DFT results

ScNaK2F6 (I4/m)
functional: r²SCAN
average Bader charge of K: 0.90 e
average Bader charge of Na: 0.90 e
average Bader charge of Sc: 2.22 e
average Bader charge of F: -0.82 e

Pu2Sr3BaN6 (C2/m)
functional: r²SCAN
average Bader charge of Ba: 1.33 e
average Bader charge of Sr: 1.43 e
average Bader charge of Pu: 2.03 e
average Bader charge of N: -1.62 e

SnBi2SrS6 (R3)
functional: r2SCAN+rVV10
average Bader charge of Sr: 1.54 e
average Bader charge of Bi: 1.40 e
average Bader charge of Sn: 1.73 e
average Bader charge of S: -1.01 e

TlNa2SbS4 (P-421c)
functional: r2SCAN+rVV10
average Bader charge of Na: 0.87 e
average Bader charge of Tl: 0.61 e
average Bader charge of Sb: 1.64 e
average Bader charge of S: -0.99 e